Calculated properties

r²SCAN+U predicts that CuMnF6 (R-3) has a shear modulus of 29.4 GPa, a Young's modulus of 70.9 GPa, a Poisson ratio of 0.21, a D_calc of 4.19 g/cc, a bulk modulus of 35.5 GPa and a universal anisotropy index A^U of 1.2.
DFT-r2SCAN predicts that PrMgSn (Pnma) has a shear modulus of 36.0 GPa, a Young's modulus of 89.2 GPa, a Poisson ratio of 0.24, a D_calc of 5.72 g/cc, a bulk modulus of 56.1 GPa and a universal anisotropy index A^U of 0.37.
r²SCAN+U predicts that Ni5(PO4)2(P2O7)2 (P21/c) has a shear modulus of 39.9 GPa, a Young's modulus of 99.1 GPa, a Poisson ratio of 0.24, a D_calc of 3.40 g/cc, a bulk modulus of 62.5 GPa and a universal anisotropy index A^U of 0.28.
r²SCAN+U predicts that SrMgFe(PO4)2 (P-1) has a shear modulus of 41.5 GPa, a Young's modulus of 108 GPa, a Poisson ratio of 0.30, a D_calc of 3.84 g/cc, a bulk modulus of 86.4 GPa and a universal anisotropy index A^U of 0.72.
DFT-r2SCAN predicts that Sc3IrAl3Ge2 (P-62m) has a shear modulus of 84.6 GPa, a Young's modulus of 204 GPa, a Poisson ratio of 0.21, a D_calc of 5.86 g/cc, a bulk modulus of 115 GPa and a universal anisotropy index A^U of 0.15.
DFT-r2SCAN predicts that Y2Mg2Ru (I4/mmm) has a shear modulus of 31.4 GPa, a Young's modulus of 79.2 GPa, a Poisson ratio of 0.26, a D_calc of 4.56 g/cc, a bulk modulus of 51.5 GPa and a universal anisotropy index A^U of 1.3.
DFT-r2SCAN gives LaAsS (I4/mmm) a shear modulus of 50.2 GPa, a Young's modulus of 125 GPa, a Poisson ratio of 0.24, a D_calc of 5.73 g/cc, a bulk modulus of 80.9 GPa and a universal anisotropy index A^U of 0.25.
DFT-r2SCAN predicts that Mg4Zn2In5 (P2/m) has a shear modulus of 15.5 GPa, a Young's modulus of 42.0 GPa, a Poisson ratio of 0.36, a D_calc of 5.61 g/cc, a bulk modulus of 49.4 GPa and a universal anisotropy index A^U of 0.52.
DFT-r2SCAN gives Zr2Co2Zn (Immm) a shear modulus of 48.4 GPa, a Young's modulus of 130 GPa, a Poisson ratio of 0.35, a D_calc of 7.67 g/cc, a bulk modulus of 141 GPa and a universal anisotropy index A^U of 0.58.
r²SCAN+U predicts that MnRhO4 (P21/c) has a shear modulus of 107 GPa, a Young's modulus of 280 GPa, a Poisson ratio of 0.30, a D_calc of 6.24 g/cc, a bulk modulus of 232 GPa and a universal anisotropy index A^U of 3.0.
DFT-r2SCAN predicts that ScTiNb (P4/nmm) has a shear modulus of 38.0 GPa, a Young's modulus of 99.4 GPa, a Poisson ratio of 0.31, a D_calc of 5.06 g/cc, a bulk modulus of 86.8 GPa and a universal anisotropy index A^U of 0.41.
DFT-r2SCAN predicts that Ca2Rh2Sb (C2/c) has a shear modulus of 33.6 GPa, a Young's modulus of 88.4 GPa, a Poisson ratio of 0.31, a D_calc of 6.18 g/cc, a bulk modulus of 77.7 GPa and a universal anisotropy index A^U of 0.44.
DFT-r2SCAN predicts that Cs3B6H12Se4Br (P63mc) has a shear modulus of 8.0 GPa, a Young's modulus of 19.8 GPa, a Poisson ratio of 0.24, a D_calc of 3.27 g/cc, a bulk modulus of 12.5 GPa and a universal anisotropy index A^U of 0.03.
DFT-r2SCAN predicts that NiAuSb (F-43m) has a shear modulus of 20.0 GPa, a Young's modulus of 57.0 GPa, a Poisson ratio of 0.42, a D_calc of 11.4 g/cc, a bulk modulus of 122 GPa and a universal anisotropy index A^U of 0.04.
DFT-r2SCAN gives Bi2GaO5 (C2/c) a shear modulus of 34.5 GPa, a Young's modulus of 91.4 GPa, a Poisson ratio of 0.33, a D_calc of 7.61 g/cc, a bulk modulus of 83.8 GPa and a universal anisotropy index A^U of 1.1.
DFT-r2SCAN gives Zr4FeAu (P4/mcc) a shear modulus of 28.9 GPa, a Young's modulus of 79.7 GPa, a Poisson ratio of 0.38, a D_calc of 8.46 g/cc, a bulk modulus of 109 GPa and a universal anisotropy index A^U of 1.1.